DFT results

[optB88-vdW] Ti2Cl3Br3 [P-62m], neutral Cl self-interstitial, 24-atom supercell, referenced to the pure elements: defect formation enthalpy ΔHf = 0.0 eV
[r2SCAN+rVV10] Mn2FePdNi8 [Amm2], neutral Ni vacancy (site 4 of 5), 24-atom cell, from the pure elements (remark: doubtful: it includes the strain energy of another functional's geometry): defect formation enthalpy ΔHf = 2.2 eV
[PET-OMat-S (machine-learned potential)] LaCoIrGe2 [I-4m2], neutral antisite Co on the Ge sublattice, 25-atom supercell, referenced to the pure elements: defect formation enthalpy ΔHf = 1.6 eV
[r2SCAN] Pb3Bi2S6 [P-1], neutral S vacancy (site 7 of 7), 44-atom cell, from the pure elements: defect formation enthalpy ΔHf = 2.0 eV
[SevenNet-0 (machine-learned potential)] Mg2Zn3S4Se [Imm2], neutral S vacancy (site 4 of 4), 30-atom cell, from the pure elements: defect formation enthalpy ΔHf = 3.8 eV
[rVV10] Hf4Se5Te3 [Pm], neutral Hf vacancy (next to 3 Se and 3 Te), 24-atom cell, from the pure elements: defect formation enthalpy ΔHf = 4.9 eV
[PBEsol] NbV2 [Fd-3m], neutral antisite Nb on the vanadium sublattice, in the niobium-rich limit, using a cell of 24 atoms: defect formation enthalpy ΔHf = 0.3 eV
[r2SCAN-L] MgZr3Pd12 [P4/mmm], neutral Zr vacancy (site 1 of 2), 32-atom supercell, referenced to the pure elements (remark: doubtful: it includes the strain energy of another functional's geometry): defect formation enthalpy ΔHf = 4.2 eV
[PBEsol] LiHAlPO5 [P-1], neutral antisite Li on the Al sublattice (site 1 of 2), 36-atom supercell, referenced to the pure elements: defect formation enthalpy ΔHf = 7.7 eV
[r2SCAN+SOC] TaNb5As2P4 [P1], neutral As vacancy (site 1 of 2), 48-atom supercell, referenced to the pure elements (remark: doubtful: it includes the strain energy of another functional's geometry): defect formation enthalpy ΔHf = 4.0 eV
[r2SCAN] Ga7AlP8 [Cm], neutral Li interstitial, 32-atom supercell, referenced to the pure elements: defect formation enthalpy ΔHf = 0.6 eV
[r2SCAN] Ni5Ga2Si [I4/mmm], neutral antisite Si on the Ni sublattice (next to 8 Ni and 4 Si), 32-atom supercell, referenced to the pure elements: defect formation enthalpy ΔHf = -0.2 eV
[PBEsol] wurtzite CdTe [P63mc], neutral Cu interstitial, 36-atom cell, Te-rich (remark: doubtful): defect formation enthalpy ΔHf = 1.7 eV
[PBEsol] Rb2PtH4 [P4_2/mnm], neutral Rb vacancy, 56-atom supercell, referenced to the pure elements: defect formation enthalpy ΔHf = 3.9 eV
[HSE06] TaNbMo5P7 [P3m1], neutral P self-interstitial, 42-atom supercell, referenced to the pure elements (remark: doubtful: it includes the strain energy of another functional's geometry): defect formation enthalpy ΔHf = 4.6 eV
[PBEsol] In5AlP3As3 [P1], neutral P self-interstitial, 24-atom supercell, referenced to the pure elements: defect formation enthalpy ΔHf = 2.1 eV
[SevenNet-l3i5 (machine-learned potential)] SrSb2Se4 [Fdd2], neutral antisite Sb on the Sr sublattice, 28-atom supercell, referenced to the pure elements (remark: doubtful): defect formation enthalpy ΔHf = 4.0 eV
[PET-OMat-S (machine-learned potential)] WMoS3Te [R3m], neutral Te vacancy, 54-atom supercell, referenced to the pure elements (remark: doubtful: it includes the strain energy of another functional's geometry): defect formation enthalpy ΔHf = 1.0 eV
[LDA] Cs2Sr2PAs [P4mm], neutral Cs vacancy (next to 1 P), 24-atom supercell, referenced to the pure elements (remark: doubtful: it includes the strain energy of another functional's geometry): defect formation enthalpy ΔHf = 2.1 eV
[PBEsol] Ni4ZnO5 [C2/m], neutral O vacancy (next to 4 Ni and 2 Zn), 30-atom supercell, referenced to the pure elements (remark: not the ground state; doubtful): defect formation enthalpy ΔHf = 1.6 eV
[PET-MAD-S 1.6+D3(BJ) (machine-learned potential)] InAl3Sb4 [I-42m], neutral antisite In on the Al sublattice (site 2 of 2), 32-atom supercell, referenced to the pure elements: defect formation enthalpy ΔHf = 0.1 eV
[r2SCAN] Cd3ZnSSe3 [Pm], neutral S vacancy, 32-atom supercell, referenced to the pure elements: defect formation enthalpy ΔHf = 3.0 eV
[HSE06] CsTlBr2 [R-3m], neutral Cs-on-Tl antisite, 28-atom cell, from the pure elements (remark: doubtful: it includes the strain energy of another functional's geometry): defect formation enthalpy ΔHf = -1.9 eV
[HSE06] CuRhF6 [R-3], neutral H interstitial, 32-atom cell, from the pure elements (remark: doubtful: it includes the strain energy of another functional's geometry): defect formation enthalpy ΔHf = -2.0 eV